DFT results

At the DFT-r2SCAN level, the (001) surface of rock-salt ThN (Fm-3m) (12.8 Å film) shows a mean nearest-neighbour (NN) spacing of 2.506 angstrom, a slab thickness d between the centres of the outermost atoms of 10.23 angstrom and a minimum atomic pair distance r$_{min}$ of 2.427 angstrom. According to DFT (LDA), B27 SiTi(001) surface (7.4 Å thick film) has a mean nearest-neighbour (NN) spacing of 2.422 angstrom, a slab thickness d between the centres of the outermost atoms of 6.509 angstrom and a minimum atomic pair distance r$_{min}$ of 2.336 angstrom.